TiV2Mn (Fm-3m) by RPA@r2SCAN => heat of formation -0.04 eV atom⁻¹
cubic AsTe (Fm-3m, cubic) by DFT (PBEsol) => heat of formation 0.07 eV atom⁻¹
orthorhombic Ti5TaPt6 (Cmmm, orthorhombic) by PET-OMat-S (machine-learned potential) => heat of formation -0.86 eV atom⁻¹
rhombohedral LiRuC2O6 (R-3, rhombohedral) by DFT (PBEsol) => heat of formation -1.40 eV atom⁻¹
rhombohedral CaIn2GeO6 (R3, rhombohedral), ordered R3 structure with 60% unlike-atom pairs by r2SCAN-L (remark: doubtful: it includes the strain energy of another functional's geometry) => heat of formation -1.99 eV atom⁻¹
orthorhombic Ba4AsBr5 (Immm, orthorhombic) by DFT (PBEsol) => heat of formation -2.08 eV atom⁻¹
monoclinic Ge2H12Ga2N2 (P2_1/c, monoclinic) by DFT (LDA) (remark: doubtful: it includes the strain energy of another functional's geometry) => heat of formation -0.24 eV atom⁻¹
hexagonal ZrNi2Si (P6_3/mmc, hexagonal) by RPA@r2SCAN => heat of formation -0.69 eV atom⁻¹
monoclinic Cd2Ga3AlIn2 (C2/m, monoclinic) by DFT (PBEsol) => heat of formation 0.07 eV atom⁻¹
hexagonal BaCuSb (P6_3/mmc, hexagonal) by DFT (PBEsol) => heat of formation -0.71 eV atom⁻¹
orthorhombic RuCo3Si8 (Cmmm, orthorhombic) by DFT (LDA) (remark: doubtful: it includes the strain energy of another functional's geometry) => heat of formation -0.52 eV atom⁻¹
monoclinic WPtS2Se2 (Cm, monoclinic) by rev-vdW-DF2 => heat of formation -0.35 eV atom⁻¹
tetragonal K2IrCl2Br4 (I4/mmm, tetragonal) by BLYP (remark: doubtful: it includes the strain energy of another functional's geometry) => heat of formation -1.19 eV atom⁻¹
Li2SnTe3 (Imm2) by PET-OMAD-S+D3(BJ) (machine-learned potential) => heat of formation -0.49 eV atom⁻¹
Sn2Si5C4Ge3 (R3m) by r2SCAN+rVV10 => heat of formation 0.39 eV atom⁻¹
CaTiSeO6 (P312) by DFT (PBEsol) => heat of formation -2.15 eV atom⁻¹
monoclinic Cr2MoTe6 (C2/m, monoclinic) by SevenNet-0 (machine-learned potential) (remark: doubtful: it includes the strain energy of another functional's geometry) => heat of formation -0.26 eV atom⁻¹
orthorhombic MoW2C (Cmcm, orthorhombic) by DFT (PBEsol) => heat of formation 0.09 eV atom⁻¹
cubic SrCrF6 (Fm-3m, cubic) by DFT (LDA) (remark: doubtful: it includes the strain energy of another functional's geometry) => heat of formation -3.17 eV atom⁻¹
C4H10F4SiS2 (P21/c) by r2SCAN+D3(BJ) => heat of formation -0.95 eV atom⁻¹
Ge2Sn2Se3Te (Amm2) by r2SCAN+rVV10 => heat of formation -0.21 eV atom⁻¹
tetragonal U2Fe2Sn (P4/mbm, tetragonal) by DFT (PBEsol) => heat of formation -0.15 eV atom⁻¹
monoclinic Bi4SeSTe4 (C2/m, monoclinic), ordered C2/m structure with 100% unlike-atom pairs by PET-MAD-S 1.6+D3(BJ) (machine-learned potential) => heat of formation -0.33 eV atom⁻¹
triclinic C18H10Te4 (P-1, triclinic) by r2SCAN+D3(BJ)-ATM => heat of formation 0.15 eV atom⁻¹